First-principles data

Q: What does r²SCAN-D4//ωB97X-D3(BJ) give for the gas-phase dissociative ionization e⁻ + SiClBrI → SiBrI + Cl⁺ + 2 e⁻ (remark: not checked against measurements)?
A: The 0 K thermochemical limit for the reaction is 16.20 eV.

Q: What does DFT-HSE06 give for Be on Al's site in MgAl2O4 spinel [Fd-3m] (remark: a lower state may be missing; the host's gap may be too narrow; not checked against measurements)?
A: The (+/0) defect level above the top of the valence band is 0.99 eV, the (+/0) defect level below the bottom of the conduction band is 6.19 eV, the (0/-) defect level above the top of the valence band is 1.42 eV and the (0/-) defect level below the bottom of the conduction band is 5.77 eV.

Task: estimate the r²SCAN+rVV10 result for wurtzite Al0.75Sc0.25N with Zr on 12.5% of the cation sites and compensating vacancies on 4.17% of the cation sites (stress-free, one quasi-random Al28Sc12Zr6N48 cell, single domain) (remark: not checked against measurements).
Answer: elastic stiffness constant C11 281 GPa, elastic stiffness constant C12 159 GPa, elastic stiffness constant C13 124 GPa, elastic stiffness constant C33 199 GPa and elastic stiffness constant C44 108 GPa

Q: What does PBE0-D3(BJ)//ωB97X-D3(BJ) give for the gas-phase dissociative ionization e⁻ + SiMe3I → SiMe2I⁺ + CH3 + 2 e⁻ (remark: not checked against measurements)?
A: The 0 K thermochemical limit for the reaction is 10.40 eV.